Crystal, Space group, System, Theory, Electronic density of states near the Fermi level (within about 0.4 eV) [states/eV per atom]
NbVGa6, C2/m, "neutral Ga vacancy (next to 8 Ga, 3 Nb and 1 V), 24-atom cell", PBE, 0.396